Q: What does B3LYP-D4/C-PCM with 12 explicit outer waters give for [CrO2(C6H7O7)(OH)] dissolved in water (tetrahedral, singlet, ligand bound by 1 alcohol O, protonated at carboxyl O ×3; ligand, in any protonation state: citrate)?
A: The mean d(Cr–O_alcohol) is 1.747 Å, the mean Cr–O(oxido) bond length is 1.570 Å, the d_avg(Cr–OH) is 1.715 Å, the number of hydrogen bonds donated to outer-sphere water molecules is 3 and the number of solute–outer water hydrogen bonds with the solute as acceptor is 4.

Q: What does r²SCAN give for vacancy-mediated sodium diffusion in Zr (P63/mmc) (on the Zr sublattice, in a pair with one Zr vacancy) (remark: this method missed its lab check on differences between solutes)?
A: The activation energy of diffusion with equilibrium vacancies is 2.85 eV and the Ea for diffusion at constant cv is 0.56 eV.

Q: What does transition-state theory on HSE06-D3(BJ)//r²SCAN+rVV10 with a CCSD(T) cluster correction give for the reaction O-H* + B(OMe)3 → O-B(OMe)2* + MeOH (first ligand exchange) on α-cristobalite SiO2(101) slab with 4.9 single Si–OH groups per square nanometer of surface (lateral cell size 1.63 nm²) (remark: r2SCAN+rVV10 missed its lab check on barriers)?
A: The decadic logarithm of the unimolecular rate constant (s⁻¹) for reaction of the adsorbed complex at 100 °C is -3.5, the decadic logarithm of the unimolecular rate constant (s⁻¹) for reaction of the adsorbed complex at 200 °C is -0.4, the decadic logarithm of the unimolecular rate constant (s⁻¹) for reaction of the adsorbed complex at 300 °C is 1.7 and the decadic logarithm of the unimolecular rate constant (s⁻¹) for reaction of the adsorbed complex at 400 °C is 3.1.

Q: What does r²SCAN give for diffusion of the pair of substitutional S and a vacancy on Si sites along the coincidence interface of tetragonal WSi2(110) with Ta-terminated WC-type TaN(0001) (4:9 surface unit cells, twist angle 0.2°, in-plane strain in TaN of 3.1% and 2.3%) (remark: this method missed its lab check; an idealized interface)?
A: The migration energy barrier in the [-111] direction is 2.73 eV, the in-plane diffusion barrier normal to [-111] is 2.73 eV, the minimum migration barrier over directions, relative to the bulk value is 1.46 eV and the migration barrier in the easiest direction minus the bulk's, plus the segregation energy is -0.64 eV.

Q: What does r²SCAN give for a Zn atom (bonded to 4 O; 3.63 Å from the defect) at an O vacancy (charge 0; the missing O was bonded to 4 Zn; nearest metals Zn at 1.6 Å, Zn at 1.8 Å, Zn at 1.8 Å, Zn at 2.9 Å and Zn at 3.1 Å) in amorphous phase of In-Ga-Zn-O with 1:3:6 cation stoichiometry (remark: not checked against measurements; a learned potential made the glass; with the core hole its sign may differ)?
A: The initial-state Zn 1s core-level shift (CLS) from the mean Zn binding energy in the defect-free film is -0.05 eV and the Zn 1s BE shift (initial state only, same atom, defective minus pristine) is -0.04 eV.

Q: What does r²SCAN give for amorphous Ta50Si20N30 with one added Sb atom (initially placed in the largest voids and relaxed, averaged over sites) (remark: this method missed its lab check; a learned potential made the glass; an estimate, as the glass settled further at some sites; other atoms move most in some hops; single hops understate the barrier to diffusion)?
A: The solution energy at the easiest hop's saddle against bulk Sb is 3.76 eV.

Q: What does ωB97M-V/SMD//B3LYP-D4 give for aqueous-phase scission of the molybdenum–oxygen bond in MoO2(OH)-OMoO2OH (a molecular model for MoO3) by the F⁻ ion (3 additional explicit water molecules, 1 M etchant, pathway in which the metal first binds the incoming group) (remark: this method missed its lab check; includes the metal's uptake of water; the metal may hold too few waters; forms with a further bridge, which can be much lower, were left out)?
A: The G_rel of the intermediate after coordination of a new non-water ligand to the metal and before bond cleavage (25 °C, reference: separated reactants) is -47.9 kJ mol⁻¹, the G(TS2) − G(separated reactants) for Mo–O bond breaking with H transfer at 25 °C is -12.3 kJ mol⁻¹ and the Gibbs free energy of the product complex relative to the separated reactants at 25 °C is -29.1 kJ mol⁻¹.

Q: What does HSE06 on r²SCAN+rVV10 geometries give for a bilayer of GaSe-type GaInS2 (S-In-Ga-S from the bottom) on SnSe2 in AbC BccB stacking (stacking sequence read from the bottom up, capital letters denote anions, lattice-matched by strain) (remark: not checked against measurements)?
A: The valence band edge relative to the vacuum level above the top surface (at 0.22 of the distance from Γ to M) is -6.049 eV, the layer 1 contribution to the VBM (layers counted from the bottom) is 100 %, the layer 2 contribution to the VBM (layers counted from the bottom) is 0.00 %, the conduction band edge at M with respect to the vacuum level above the slab is -4.665 eV, the proportion of the conduction-band-edge state localised in layer 1 from the bottom is 98 % and the proportion of the conduction-band-edge state localised in layer 2 from the bottom is 2 %.

Task: estimate the PBEsol on HSE06 geometries result for a substitutional calcium impurity at the aluminum site complexed with a substitutional zinc impurity at the aluminum site (Ca_Al–Zn_Al) in wurtzite AlN (charge -1, spin 1/2, about Cs symmetry, nucleus: N with 4 Al at 1.86 to 1.91 Å, 2.79 Å from the atom with the most spin, mean of 2 alike).
Answer: a_iso(¹⁴N) 1.79 MHz, axial part b of the ¹⁴N hyperfine interaction (A∥ = a_iso + 2b) 2.39 MHz and N↑ − N↓ in the atom's Voronoi cell 0.043 electrons

Q: What does r²SCAN+rVV10 on r²SCAN geometries give for cleavage through a sheet of Be on Mo sites in the (100) plane of Mo (Im-3m) (2.52 Be per nm² or 1 per 4 primitive cells of the plane, neutral cell, cut between atomic planes 1.58 Å apart) (remark: not checked against measurements; r2SCAN probably overstates the clean faces' magnetism)?
A: The rigid ΔW_sep per Be atom (doped minus pure crystal) is -1.73 eV, the peak cohesive stress in unrelaxed cleavage, approximated by the stress at r2SCAN's peak-stress opening is 42.3 GPa and the relative change in peak traction compared with the pure crystal, estimated at the r2SCAN peak opening is -5.2 %.

Q: What does rev-vdW-DF2 give for the reaction NH3* → NH2* + H* on Ru(10-15) precovered with 1.2 chd per nm² (1.69 nm² cell, chd: 1,3-cyclohexadiene) (remark: not checked against measurements)?
A: The ΔrE for separately adsorbed species is -0.66 eV.

Q: What does r²SCAN + T-matrix and Boltzmann transport give for H on N's site in BN (F-43m) (neutral, H relaxed off the site) (remark: this method missed its lab check)?
A: The defect density required to reduce the lattice thermal conductivity by 10% at 300 K is 2.3e+18 cm⁻³ and the defect density required to reduce the lattice thermal conductivity by 50% at 300 K is 4e+19 cm⁻³.

Q: What does HSE give for vanadium (V, which isn't a vacancy) on Si's site next to interstitial F in 4H-SiC (P63mc) (in its lowest form at each charge) (remark: not checked against measurements)?
A: The lowest eigenvalue of the elastic dipole tensor in charge state 0 (positive for lattice expansion) is 13.7 eV, the middle principal value of the elastic dipole tensor Pij at q = 0 (positive = expands the crystal) is 14.6 eV and the largest eigenvalue of the defect force-dipole tensor at charge 0 (positive when the defect expands the lattice) is 16.3 eV.

Task: estimate the r²SCAN molecular dynamics result for the recoil ejection of HfF from the surface of amorphous HfO2 after 7.5 per nm² O-to-2 F replacements on the bare surface (outward normal recoil of the entire HfF group, E = 8.571 eV (6 Hf-F bonds to the substrate, Hf depth 1.82 Å from the topmost atom), 1.19 nm² lateral cell, 0 K, 1 trajectory, ejected fragment = kicked atoms + ligands carried along − any that split off) (remark: may be off, as the trajectory didn't conserve energy well; a learned potential made the glass).
Answer: sphere-projected magnetic moment of the leaving fragment at 20.04 fs 0.00 Bohr magnetons, sphere-projected magnetic moment of the leaving fragment at 41.04 fs 0.00 Bohr magnetons, sphere-projected magnetic moment of the leaving fragment at 69.59 fs 0.00 Bohr magnetons, sphere-projected magnetic moment of the leaving fragment at 119.34 fs 0.00 Bohr magnetons, sphere-projected magnetic moment of the leaving fragment at 179.34 fs 0.00 Bohr magnetons and sphere-projected magnetic moment of the leaving fragment at 248.34 fs 0.00 Bohr magnetons

Q: What does r²SCAN-D4/SMD//B3LYP-D4 with no outer waters give for the aqueous conversion of [WO2(C2H2O3)(OH)2]²⁻ (distorted octahedral, singlet, ligand bound by 1 alcohol O and 1 carboxyl O) to [WO3(C2H2O3)(H2O)]²⁻ (octahedral, singlet, ligand bound by 1 alcohol O and 1 carboxyl O) (balanced by liquid water; ligand, in any protonation state: glycolate) (remark: not checked against measurements)?
A: The standard ΔG at 25 °C is 5.9 kJ mol⁻¹.

Q: What does r²SCAN+rVV10 give for a 6-atom Cu cluster on Si(100)-(2×1), with one Cl on each dimer atom (lowest heaped or upright form) (remark: an atom lies within the surface)?
A: The Σq_Bader over the cluster atoms is 0.26 e and the metal–support adhesion energy of the whole cluster, with the free cluster held in its adsorbed shape (positive if bound) is 6.88 eV.

Task: estimate the r²SCAN on HSE06 geometries result for Ga on Hf's site next to La on Hf's site in HfZrO4 (Pc) (polar orthorhombic phase, Hf and Zr in alternate (001) planes, charge -1, spin 1/2, about C1 symmetry, nucleus: Zr with 7 O at 2.05 to 2.24 Å, 2.24 Å from the atom with the most spin) (remark: this charge is never the stable one; the isotropic part lacks core polarization; in a test radical the isotropic part was over 25% off the all-electron value).
Answer: ⁹¹Zr anisotropic hyperfine coupling constant b (A∥ = a + 2b) 0.49 MHz

Q: What does HSE give for a substitutional gallium impurity at the zirconium site complexed with an oxygen monovacancy (Ga_Zr–V_O) in monoclinic ZrO2 (charge +2, spin 1/2, on the O site with 3 Zr at a mean 2.09 Å, about C1 symmetry, nucleus: Zr with 7 O at 2.03 to 2.68 Å, 2.68 Å from the atom with the most spin) (remark: the isotropic part is numerically unsure by about 3 MHz; the isotropic part lacks core polarization)?
A: The ⁹¹Zr isotropic hyperfine coupling constant is 2.82 MHz.

Q: What does B2GP-PLYP-D3(BJ)//ωB97X-D3(BJ) give for the gas-phase dissociation CoCp(PF3) → CoCp + PF3 (remark: not checked against measurements)?
A: The D_0 is 2.02 eV.

Task: estimate the r²SCAN+rVV10//rev-vdW-DF2 result for the elementary step HCOOH* → CHOH* + O* on Cl-covered Rh(211) with 5.6 preadsorbed Cl atoms per nm² (lateral cell area: 1.07 nm²) (remark: not checked against measurements; the slab's lower magnetic state isn't used).
Answer: ΔrE for separately adsorbed species 0.60 eV

Task: estimate the r²SCAN+rVV10 result for Ca-doped wurtzite ZnS with Ca on 8.33% of cation sites (unstressed, one Zn44Ca4S48 SQS, +P to −P along the lowest unconstrained path located, 48 f.u. switched) (remark: not checked against measurements).
Answer: polarization switching barrier 73.5 meV per formula unit

Task: estimate the r²SCAN on HSE06 geometries result for a substitutional tin impurity at the indium site complexed with an oxygen self-interstitial (Sn_In–O_i) in bixbyite In2O3 (charge 0, spin 1/2, on the In site with 6 O at a mean 2.19 Å, about C1 symmetry, nucleus: In with 6 O at 2.11 to 2.22 Å, 2.11 Å from the atom with the most spin) (remark: this charge is never the stable one; the isotropic part lacks core polarization).
Answer: ¹¹⁵In isotropic hyperfine constant -63.8 MHz and ¹¹⁵In dipolar hyperfine coupling T (A∥ = A_iso + 2T) -1.72 MHz

Q: What does optB86b-vdW on r²SCAN geometries give for dissolved In in iridium silicide (IrSi) (Pnma) (chemical-potential range limited by precipitation of the pure elements or by vacancies forming spontaneously, without other compounds as competing phases) (remark: not checked against measurements)?
A: The Ir-rich equilibrium activation enthalpy of interstitial diffusion, with its most stable site as the zero of energy is 4.30 eV and the Si-rich equilibrium activation enthalpy of interstitial diffusion, with its most stable site as the zero of energy is 4.48 eV.

Task: estimate the r²SCAN+rVV10//rev-vdW-DF2 result for dissociation of adsorbed SiH3N(CH3)2 into SiH2N(CH3)2* and H* on Si-terminated WSi2(112) (tetragonal phase) bearing 9.6 CO per nm² (lateral cell area: 1.24 nm²) (remark: the same calculation in rev-vdW-DF2 missed its lab check on clean surfaces' barriers; the layer has a lower arrangement that the search missed; the barrier may be far too high, as the path may not begin at the reactant's lowest pose; the saddle has no imaginary mode on a rigid slab; the surface itself rearranges; counts from the reactant's rearranged layer; the search may have missed a lower arrangement of the layer; may include a further rebuilding of the surface; the layer is metastable; any barrier to entering the layer is left out).
Answer: ETS relative to the gas-phase reactant 0.30 eV